Formula & Symmetry & System & Method & Remark & Result \\
\hline
Sc2Cu2Zn3 & C2/m, no. 12 & - & GAM & - & near-Fermi-level density of states (DOS, window half-width ≈ 0.4 eV) 0.585 states/eV per atom \\
Ru2Co3NiAl6 & Pmmm, no. 47 & V_Al⁰ center (next to 6 Al, 4 Co and 4 Ru), 24 atoms/cell & PBEsol & - & near-Fermi-level density of states (DOS, window half-width ≈ 0.4 eV) 0.703 states/eV per atom \\
MgCo2B2 & I4/mmm, no. 139 & In_Mg center, sublattice concentration 1/5 & GAM & - & near-Fermi-level density of states (DOS, window half-width ≈ 0.4 eV) 0.343 states/eV per atom \\
Mg3Zr2 & R-3m, no. 166 & Cd_Mg center (next to 9 Mg and 3 Zr), 3.7% Cd doping & LDA & - & near-Fermi-level density of states (DOS, window half-width ≈ 0.4 eV) 0.770 states/eV per atom \\
CoSn8 & P31m, no. 157 & Sn_i⁰ center, 27 atoms/cell & HSE06 & - & near-Fermi-level density of states (DOS, window half-width ≈ 0.4 eV) 0.372 states/eV per atom \\
Nb2RuB2 & P4/mnc, no. 128 & C_B center, sublattice concentration 1/16 & HSE06 & - & near-Fermi-level density of states (DOS, window half-width ≈ 0.4 eV) 0.410 states/eV per atom \\
MoIr2Co & Cmcm, no. 63 & Ir_Mo⁰ center, 32 atoms/cell & PBEsol & - & near-Fermi-level density of states (DOS, window half-width ≈ 0.4 eV) 0.942 states/eV per atom; spin polarization near EF 0.32 %; net spin magnetic moment per cell 0.491 μB; largest atomic spin magnetic moment 0.285 μB \\
Y2Ge2Bi & P4/mbm, no. 127 & Cd_Bi center, sublattice concentration 1/6 & r2SCAN & - & near-Fermi-level density of states (DOS, window half-width ≈ 0.4 eV) 0.446 states/eV per atom \\
Ta2Nb4Si5 & C2/c, no. 15 & V_Nb⁰ center (16-fold site), 44 atoms/cell & SOGGA & - & near-Fermi-level density of states (DOS, window half-width ≈ 0.4 eV) 0.485 states/eV per atom \\
Mn3N2 & I4/mmm & Be substituting for Mn (5-fold site), 1 in 24 & r2SCAN & - & near-Fermi-level density of states (DOS, window half-width ≈ 0.4 eV) 0.407 states/eV per atom; spin polarization near EF 3.02 %; net spin magnetic moment per cell 4.281 μB; largest atomic spin magnetic moment 3.281 μB \\
BaMn2Ge2 & I4/mmm, no. 139 & Y_Ba center, sublattice concentration 1/5 & PBEsol & - & near-Fermi-level density of states (DOS, window half-width ≈ 0.4 eV) 0.677 states/eV per atom; spin polarization near EF -34.18 %; net spin magnetic moment per cell 20.68 μB; largest atomic spin magnetic moment 2.324 μB \\
ScTiNi & P-62m, no. 189 & Hf_Ti center, sublattice concentration 1/9 & BEEF-vdW & - & near-Fermi-level density of states (DOS, window half-width ≈ 0.4 eV) 0.959 states/eV per atom \\
Co3Si2 & P-6m2, no. 187 & V_Co⁰ center (next to 5 Co and 6 Si), 30 atoms/cell & PBEsol & - & near-Fermi-level density of states (DOS, window half-width ≈ 0.4 eV) 0.998 states/eV per atom; spin polarization near EF -25.40 %; net spin magnetic moment per cell 7.179 μB; largest atomic spin magnetic moment 0.680 μB \\
TaMo4 & I4/mmm & Mn substituting for Mo (8-fold site), 1 in 20 & r2SCAN+rVV10 & - & near-Fermi-level density of states (DOS, window half-width ≈ 0.4 eV) 0.516 states/eV per atom; spin polarization near EF 15.80 %; net spin magnetic moment per cell 2.106 μB; largest atomic spin magnetic moment 3.216 μB \\
Rh2Te & P31m & - & rev-vdW-DF2 & - & near-Fermi-level density of states (DOS, window half-width ≈ 0.4 eV) 0.825 states/eV per atom \\
Nb3Ir & Pm-3n & Hf substituting for Ir, 1 in 8 & HSE06 & - & near-Fermi-level density of states (DOS, window half-width ≈ 0.4 eV) 0.536 states/eV per atom \\
Ni2CuAl3 & P21/m, no. 11 & Cu_Ni⁰ center (site 1 of 2), 24 atoms/cell & TM & - & near-Fermi-level density of states (DOS, window half-width ≈ 0.4 eV) 0.281 states/eV per atom \\
Ti3Ta3Si4 & C2 & - & HSEsol & - & near-Fermi-level density of states (DOS, window half-width ≈ 0.4 eV) 0.265 states/eV per atom \\
SrAg2Al3 & P6/mmm, no. 191 & - & r2SCAN & - & near-Fermi-level density of states (DOS, window half-width ≈ 0.4 eV) 0.262 states/eV per atom \\
Co2Al3 & P-3m1 & - & rMS-RPBEl & - & near-Fermi-level density of states (DOS, window half-width ≈ 0.4 eV) 0.724 states/eV per atom \\
VIr3 & Pm-3m & As substituting for Ir, 8.33% As & MVS & - & near-Fermi-level density of states (DOS, window half-width ≈ 0.4 eV) 0.640 states/eV per atom; spin polarization near EF 50.21 %; net spin magnetic moment per cell 2.169 μB; largest atomic spin magnetic moment 0.930 μB \\
VW2TaS8 & P3m1, no. 156 & - & MS-B86bl & - & near-Fermi-level density of states (DOS, window half-width ≈ 0.4 eV) 0.243 states/eV per atom; spin polarization near EF -14.09 %; largest atomic spin magnetic moment 1.057 μB \\
Al4Zr2C5 & R-3m, no. 166 & Na_Zr center, sublattice concentration 1/6 & PBEsol & - & near-Fermi-level density of states (DOS, window half-width ≈ 0.4 eV) 0.346 states/eV per atom \\
LaScNi10 & Pmmm & neutral Ni vacancy (site 2 of 5), 24-atom cell & HSE06 & - & near-Fermi-level density of states (DOS, window half-width ≈ 0.4 eV) 0.339 states/eV per atom; spin polarization near EF -21.44 %; net spin magnetic moment per cell 9.648 μB; largest atomic spin magnetic moment 0.792 μB \\
ordered ScSe0.8S0.2 & I4/m, no. 87 & - & SCAN+rVV10 & doubtful: the average over energy may be far from the value at the Fermi level itself, and can even change the other way & near-Fermi-level density of states (DOS, window half-width ≈ 0.4 eV) 0.481 states/eV per atom \\
Pt5PdCu6 & P2/m, no. 10 & Ag_Pt center (next to 8 Cu and 4 Pt), sublattice concentration 1/10 & r2SCAN & - & near-Fermi-level density of states (DOS, window half-width ≈ 0.4 eV) 0.813 states/eV per atom \\
Ta2Nb3C2N3 & P3m1, no. 156 & C_i⁰ center, 40 atoms/cell & r2SCAN-L & - & near-Fermi-level density of states (DOS, window half-width ≈ 0.4 eV) 0.299 states/eV per atom \\
Mg3TaIr4 & P4/mmm, no. 123 & - & OFR2 & - & near-Fermi-level density of states (DOS, window half-width ≈ 0.4 eV) 0.252 states/eV per atom \\
Cr3Si-type Nb3Pt & - & Cu_Pt center, sublattice concentration 1/8 & PBEsol & - & near-Fermi-level density of states (DOS, window half-width ≈ 0.4 eV) 1.056 states/eV per atom \\
Ba4Zn4N & I4/mmm, no. 139 & Zn_i⁰ center, 36 atoms/cell & r2SCAN & - & near-Fermi-level density of states (DOS, window half-width ≈ 0.4 eV) 0.644 states/eV per atom \\
NbRu3Al2 & P4/mmm, no. 123 & V_Nb⁰ center, 24 atoms/cell & r2SCAN+SOC & doubtful & near-Fermi-level density of states (DOS, window half-width ≈ 0.4 eV) 0.693 states/eV per atom \\
ordered W0.5Mo0.5Si & P4mm, no. 99 & Mo_W⁰ center, 32 atoms/cell & HSE06 & - & near-Fermi-level density of states (DOS, window half-width ≈ 0.4 eV) 0.260 states/eV per atom \\